Task: estimate the DFT-PBEsol result for the Vac$_{\mathrm{Ti}}^{0}$ defect in HfZrTi$_2$O$_8$ [C222, #21] (periodic cell with 36 atoms) (remark: doubtful).
Answer: largest atomic spin magnetic moment 0.522 μ_B

Task: estimate the LAK result for the (001) surface of wolframite nickel tungstate (slab thickness = 9.9 Å).
Answer: largest atomic spin magnetic moment 1.705 μ_B

Q: What does DFT-PBEsol give for a freestanding sheet of NiTiCl$_6$ [R3, #146] (2-layer stack)?
A: The largest atomic spin magnetic moment is 1.389 μ_B.

Task: estimate the DFT-PBEsol result for the (11$\bar{2}$0) surface of CdMnSeTe [R3m, #160] (slab thickness = 6.5 Å) (remark: not the ground state).
Answer: largest atomic spin magnetic moment 4.185 μ_B

Task: estimate the rev-vdW-DF2 result for a sheet of ScFeCl6 [R3] (1 layer).
Answer: largest atomic spin magnetic moment 3.833 μ_B

Q: What does DFT-r2SCAN give for TiBiFeRuO$_6$ [R3, #146]?
A: The largest atomic spin magnetic moment is 3.863 μ_B.

Task: estimate the DFT-r2SCAN result for the N$_{\mathrm{O}}$ defect (site 3 of 4) in LaScSi$_2$O$_7$ [C2, #5] (14.3% N doping) (remark: doubtful).
Answer: largest atomic spin magnetic moment 0.575 μ_B

Task: estimate the r2SCAN+D3(BJ)-ATM result for the Vac$_{\mathrm{Sn}}^{0}$ defect (site 4 of 4) in SnC (tin carbide) [P6$_3$mc, #186] (periodic cell with 48 atoms).
Answer: largest atomic spin magnetic moment 0.627 μ_B

Q: What does DFT-PBE give for CuAl2O4 [Fd-3m]?
A: The largest atomic spin magnetic moment is 0.632 μ_B.

Q: What does DFT-PBEsol give for the Ti$_{\mathrm{i}}^{0}$ defect in tetragonal perovskite barium titanate (biaxial ε$_∥$ = -1% on (001), 40 atoms/cell)?
A: The largest atomic spin magnetic moment is 0.937 μ_B.

Task: estimate the DFT-r2SCAN result for SrNiO$_2$ [Cmcm, #63].
Answer: largest atomic spin magnetic moment 0.000 μ_B

Task: estimate the DFT-PBE result for EuS (europium sulfide) [Fm$\bar{3}$m, #225].
Answer: largest atomic spin magnetic moment 7.053 μ_B